When a Cl atom (bonded to Si; accepting 2 H bonds from O; one of 2 alike) of intact adsorbed SiH2Cl2 on hydroxylated α-Al2O3 (0001) facet with bridge-bonded OH at a surface concentration of 15.3/nm² (at a coverage of 0.73/nm²) is calculated with r2SCAN on r2SCAN+rVV10 geometries (remark: a bond of the surface opens), the ground-state partial charge on Cl from Bader analysis is -0.76 e, the Bader charge of Cl with the core hole (hole charge included) is 0.01 e and the adsorbate's uptake of Bader electrons in response to core ionisation (overstates the charge transfer) is 0.13.

When a Cl atom (bonded to Al, and to Si of the surface) of intact adsorbed AlMe2Cl on bare NiSi(010), in the setting Pnma, whose b is the shortest axis (coverage 0.89 per nm²) is calculated with r2SCAN on r2SCAN+rVV10 geometries (remark: the thin slab distorts; the surface is metastable, as it has a lower form; at best metastable, as a reacted form is lower), the ground-state partial charge on Cl from Bader analysis is -0.81 e, the Bader charge of Cl with the core hole (hole charge included) is -0.13 e and the adsorbate's uptake of Bader electrons in response to core ionisation (overstates the charge transfer) is 0.41.

When a surface Cl atom (bonded to Al of the adsorbate; 2.8 Å above the adsorbate-free surface's top heavy atom) beside reacted AlEt3 (split into C4H10AlCl (with Cl from the slab, with no bond to the surface) and C2H5 (on Si)) on Cl/Si(100)-(2×1) (1 ML, one Cl per dimer atom) (at a coverage of 0.85/nm²) is calculated with r2SCAN on r2SCAN+rVV10 geometries (remark: other products may be lower), the ground-state partial charge on Cl from Bader analysis is -0.83 e and the Bader charge of Cl with the core hole (hole charge included) is 0.00 e.

When a Cl atom (in C3H8ClOSi; bonded to Si; accepting an H bond from O) of the adsorbed product of the step O-Si(nPr)Cl2* + H2O → O-Si(nPr)Cl(OH)* + HCl (earlier: Si(nPr)Cl3 binds at O-H and loses Cl as HCl) on OH-terminated amorphous SiO2 (4.1 OH nm⁻²) (at a coverage of 0.69/nm²) is calculated with r2SCAN on r2SCAN+rVV10 geometries (remark: one small patch, and a learned potential made the glass; the surface is metastable, as it has a lower form; the product may have lower forms), the ground-state partial charge on Cl from Bader analysis is -0.76 e, the Bader charge of Cl with the core hole (hole charge included) is 0.01 e and the adsorbate's uptake of Bader electrons in response to core ionisation (overstates the charge transfer) is 0.11.

When a Cl atom (in Cl3Si; bonded to Si; one of 3 alike) of reacted SiCl4 (split into Cl3Si (on Ge) and Cl (on Ge)) on bare Ge(100) in the p(2×2) buckled-dimer reconstruction (at a coverage of 0.78/nm²) is calculated with r2SCAN on r2SCAN+rVV10 geometries (remark: other products may be lower), the ground-state partial charge on Cl from Bader analysis is -0.73 e, the Bader charge of Cl with the core hole (hole charge included) is 0.01 e, the adsorbate's uptake of Bader electrons in response to core ionisation (overstates the charge transfer) is 0.37 and the highest minus lowest initial-state Cl 2p3/2 core-level shift (CLS) among like atoms is 0.07 eV.

When a Cl atom (bonded to Al, and to Zn of the surface) of intact adsorbed AlCl3 on bare amorphous InGaZnO4 substrate (at a coverage of 0.86/nm²) is calculated with r2SCAN on r2SCAN+rVV10 geometries (remark: one small patch, and a learned potential made the glass), the ground-state partial charge on Cl from Bader analysis is -0.70 e, the Bader charge of Cl with the core hole (hole charge included) is 0.02 e and the adsorbate's uptake of Bader electrons in response to core ionisation (overstates the charge transfer) is 0.24.

When Cl bound to the Au vacancy in AuAl2 [Fm-3m] (Cl adjacent to 8 Al) is calculated with r2SCAN, the net Bader charge of chlorine is -1.05 e and the QTAIM atomic basin volume of Cl is 26.5 Å^3.

We ran r2SCAN on r2SCAN+rVV10 geometries on a Cl atom (bonded to Ge; one of 4 alike) of gaseous germanium tetrachloride (GeCl4) (gas phase, single molecule) and found that its ground-state partial charge on Cl from Bader analysis is -0.48 e and its Bader charge of Cl with the core hole (hole charge included) is 0.17 e.

We ran r2SCAN on r2SCAN+rVV10 geometries on a Cl atom (bonded to Mo, and to Ru of the surface) of intact adsorbed MoO2Cl2 on bare (110) face of RuAl (at a coverage of 1.00/nm²) (remark: partly dissociated, with a bond stretched by over 18%; at best metastable, as a reacted form is lower) and found that its ground-state partial charge on Cl from Bader analysis is -0.52 e, its Bader charge of Cl with the core hole (hole charge included) is -0.03 e and its adsorbate's uptake of Bader electrons in response to core ionisation (overstates the charge transfer) is 0.67.

When a Cl atom (in ClIn; bonded to In) of reacted InCl3 (split into ClIn (on Cu) and 2 × Cl (on Cu)) on clean Cu(111) (at a coverage of 1.14/nm²) is calculated with r2SCAN on r2SCAN+rVV10 geometries (remark: other products may be lower), the ground-state partial charge on Cl from Bader analysis is -0.55 e.

We ran r2SCAN on r2SCAN+rVV10 geometries on a Cl atom (in Cl3MoO; bonded to Mo, and to 2 Ru of the surface; one of 2 alike) of the adsorbed product of the step MoOCl4 → MoOCl3* + Cl* on bare Ru(0001) (coverage 0.99 per nm²) (remark: the product may have lower forms) and found that its ground-state partial charge on Cl from Bader analysis is -0.56 e, its Bader charge of Cl with the core hole (hole charge included) is -0.05 e, its adsorbate's uptake of Bader electrons in response to core ionisation (overstates the charge transfer) is 0.66 and its highest minus lowest initial-state Cl 2p3/2 core-level shift (CLS) among like atoms is 0.24 eV.

When a Cl atom (in Cl3Ti; bonded to Ti, and to Hf of the surface) of reacted TiCl4 (split into Cl3Ti (on Hf and O) and Cl (on Hf)) on clean (001)-oriented monoclinic HfO2 surface (at a coverage of 0.95/nm²) is calculated with r2SCAN on r2SCAN+rVV10 geometries (remark: the surface is metastable, as it has a lower form; other products may be lower), the ground-state partial charge on Cl from Bader analysis is -0.62 e, the Bader charge of Cl with the core hole (hole charge included) is 0.05 e and the adsorbate's uptake of Bader electrons in response to core ionisation (overstates the charge transfer) is 0.26.